r2SCAN run on interstitially dissolved O at the 61.9° Σ17 asymmetric boundary between (1 -5 5) and (-7 -1 1) grain faces in bcc Mo, site ranked 3 of 60 by stability with a machine-learned interatomic potential (1 = most stable), 0.71 solute atoms/nm² (remark: the solute changed the boundary's structure) finished: minimum O-Mo distance = 2.05 Å, Q_Bader of solute O = -1.23 e, Voronoi volume of the oxygen solute atom = 12.1 Å³